Simulation summary

Q: What does r2SCAN+rVV10 give for Cu1 Ga2 Ni3 Zr2(11-20) surface [P3m1, No. 156] (8.2 Å film) (remark: doubtful: it includes the strain energy of another functional's geometry)?
A: The surface energy is 2.29 J/m2.